compound  system  functional  remark  zinc-67 quadrupolar coupling C_Q [MHz]
amorphous InGaZnO4 of low density (4.75 g/cm³)  Zn atom (bonded to 4 O at 1.89 to 2.14 Å), defect-free, quenched sample 8  r2SCAN with semicore states  such values missed their lab check; a learned potential made the glass  31.8